crystal & space group & case & method & result \\
\hline
La6SbO12 & R-3 & (21-31) surface, ending in O over O and 2 O & DFT (r2SCAN) & tensile surface stress averaged over directions 1.1 N/m \\
SeZn & - & N at the Se position paired with N at the Se position & hybrid DFT (HSE06) & binding energy (positive if they attract) (N_Se(-1) + N_Se(-1) + 5 h⁺ → N_Se–N_Se(+3)) 3.50 eV; binding energy (positive if they attract) (N_Se(-1) + N_Se(-1) → N_Se–N_Se(-2)) -0.57 eV \\